According to r2SCAN+U, a neutral Ti vacancy in Ca12Ti11H2O33 (P1) has a change of the net moment by a vacancy of 0.00 μB.